Simulation summary

Within r2SCAN+rVV10, monoclinic Sc₂GeTe₄ in C2/m is found to have an energy of formation of -1.00 eV per atom.
Within r2SCAN+rVV10, monoclinic erbium scandium sulfide Er₃ScS₆ in P2₁/m is found to have an energy of formation of -2.37 eV per atom.
Within r²SCAN, cubic intermetallic LaAg₂In in Fm3̄m is found to have an energy of formation of -0.40 eV per atom.
monoclinic YSb₃Te₆ in P2₁/m was studied in r2SCAN+D4, where its energy of formation equals -0.48 eV per atom.
Within r2SCAN+rVV10, tetragonal Ag₂BeGeTe₄ in I4̄ is found to have an energy of formation of -0.16 eV per atom.
orthorhombic thallium copper tin telluride Tl₂Cu₂SnTe₄ in Ibam was studied in r²SCAN, where its energy of formation equals -0.21 eV per atom.
Within r²SCAN, ErRh2B2C in I4/mmm is found to have an energy of formation of -0.67 eV per atom.
orthorhombic lanthanum thorium antimonide LaTh₃Sb₄ in Cmmm was studied in r2SCAN+rVV10, where its energy of formation equals -1.21 eV per atom.